{"compound": "La2CoPd3As4", "space_group": "P-4m2", "method": "DFT-r2SCAN", "remark": "metallic, and in good metals electrons carry most of the heat", "Pugh's ratio B/G": 2.71, "longitudinal sound velocity [km s⁻¹]": 4.52, "shear sound velocity [km s⁻¹]": 2.25, "average sound velocity [km s⁻¹]": 2.52, "θD [K]": 280, "κph,min [W/(m·K)]": 0.70}
{"compound": "Sc3NiSn2", "space_group": "Pnma", "method": "DFT-r2SCAN", "Sc 3d electron count per atom (filled states)": 1.8, "Sc 3d-band center vs. EF (occupied states) [eV]": -1.78, "Ni 3d electron count per atom (filled states)": 8.9, "Ni 3d-band center vs. EF (occupied states) [eV]": -2.05, "Sn 5s electron count per atom (filled states)": 1.4, "Sn 5s-band center vs. EF (occupied states) [eV]": -7.92}
{"compound": "tetragonal scheelite BiVO4", "space_group": "I41/a", "method": "GW (G₀W₀@r2SCAN)", "computed minimum direct band gap [eV]": 3.57, "quasi-particle pole strength at the valence band top": 0.75, "quasi-particle pole strength at the conduction band bottom": 0.73, "computed SOC-corrected band gap [eV]": 3.36, "computed minimum vertical band gap in the presence of SOC [eV]": 3.43}
{"compound": "Ta8W2Ru", "space_group": "C2/m", "method": "DFT-r2SCAN", "zz component of the W electric-field-gradient tensor in its principal axis system [×10²¹ V/m²]": 5.39, "ηQ(W)": 0.07, "zz component of the Ru electric-field-gradient tensor in its principal axis system [×10²¹ V/m²]": 2.24, "ηQ(Ru)": 0.30, "modulus of the ruthenium nuclear quadrupole coupling e²Qq/h [MHz]": 24.9, "highest Ru NQR frequency [MHz]": 7.34}
{"compound": "Ag8In2Ga3", "space_group": "P2/m", "method": "DFT-r2SCAN", "Ag-4d N(EF) per eV per Ag atom": 0.051, "In-5s N(EF) per eV per In atom": 0.070, "In-5p N(EF) per eV per In atom": 0.51, "Ga-4s N(EF) per eV per Ga atom": 0.096, "Ga-4p N(EF) per eV per Ga atom": 0.33}
{"compound": "C18H14Cl2N2Pd", "space_group": "C2/c", "method": "DFT-HSE06", "computed minimum direct band gap [eV]": 3.65, "computed SOC-corrected band gap [eV]": 3.55}
{"compound": "TaMn3Rh4", "space_group": "P4/mmm", "method": "DFT-r2SCAN", "DOS at EF with SOC [per eV per atom]": 0.21, "E_coh (SOC) [eV atom⁻¹]": 5.35}
{"compound": "V3Ga4", "space_group": "P4/nmm", "method": "DFT-r2SCAN", "formation enthalpy [eV atom⁻¹]": -0.3}
{"compound": "Sc4Ni2Sn5", "space_group": "P2/m", "method": "DFT-r2SCAN", "avg. Bader charge (Sc) [e]": 1.47, "avg. Bader charge (Ni) [e]": -1.24, "avg. Bader charge (Sn) [e]": -0.68}
{"compound": "Ir8Cu", "space_group": "I4/mmm", "method": "DFT-r2SCAN", "avg. Bader charge (Ir) [e]": -0.05, "avg. Bader charge (Cu) [e]": 0.37}
{"compound": "Fe7Co", "space_group": "Cmmm", "method": "DFT-r2SCAN", "spontaneous magnetization [T]": 2.56, "electron spin polarisation at εF [%]": -60}
{"compound": "La2Mg3Co2Al", "space_group": "Cm", "method": "DFT-r2SCAN", "avg. Bader charge (La) [e]": 0.94, "avg. Bader charge (Mg) [e]": 1.10, "avg. Bader charge (Co) [e]": -2.53, "avg. Bader charge (Al) [e]": -0.13}
{"compound": "PtP2S6", "space_group": "C2", "method": "r2SCAN+rVV10", "average Bader volume per Pt atom [Å³]": 16.2, "average Bader volume per P atom [Å³]": 10.9, "average Bader volume per S atom [Å³]": 24.8}
{"compound": "Hf2PtCu3", "space_group": "P4mm", "method": "DFT-r2SCAN", "400–700 nm absorption cross section per volume of a sphere in water in the small-particle limit [μm²/μm³]": 11, "700–1350 nm absorption cross section per volume of a sphere in water in the small-particle limit [μm²/μm³]": 5.7}
{"compound": "K2Pb3Cl8", "space_group": "C2/m", "method": "r2SCAN+rVV10", "avg. Bader charge (K) [e]": 0.88, "avg. Bader charge (Pb) [e]": 1.32, "avg. Bader charge (Cl) [e]": -0.72}
{"compound": "C5H5BF4KNO", "space_group": "Pbcm", "method": "r2SCAN+rVV10", "ΔE(VB1–VB2) [eV]": 0.00}